First-principles data

compound, symmetry, method, remark, S-wave velocity of the polycrystalline material [km s⁻¹], θD from elastic constants [K]
BeZn2S3, Imm2, LDA, -, 3.422, 443.1
Mg2SiTe2Se2, Fmm2, SevenNet-0 (machine-learned potential), doubtful: it relaxed to a cell whose proportions differ from the given one's by over 8%, 1.636, 175.4